Crystal; System; Method; Remark; Result
decomposition of surface-bound H₂O to surface-bound OH and H on Mo(110) with 8.0 coadsorbed O atoms per nm²; 1.12 nm² cell; rev-vdW-DF2; "this method missed its lab check on clean surfaces' barriers; the barrier may be too high, as the path starts above the reactants' lowest state"; "intrinsic activation energy of the surface step, from the adsorbed reactant 0.76 eV; activation barrier for the back reaction starting from separately adsorbed products 1.61 eV; TS energy shift, covered minus clean surface, gas-referenced 0.28 eV"
the reaction CCN* → CN* + C* on Ru(10-15); -; rev-vdW-DF2; this method missed its lab check; intrinsic activation energy of the surface step, from the adsorbed reactant 1.10 eV